At the PBE level, SrSnSe2 (R-3m) shows a cell parameter a of 4.390 Å, a cell parameter along the c axis of 21.58 Å, a mass density of 5.040 g/cc and a ⟨d_NN⟩ of 3.097 Å.